Simulation summary

compound; space group; method; b-axis hole effective mass [m0]; hole effective mass along c [m0]; hole mass along the a-axis [m0]
USnTe4; Cmc21; r2SCAN+rVV10; 0.66; 0.78; 1.3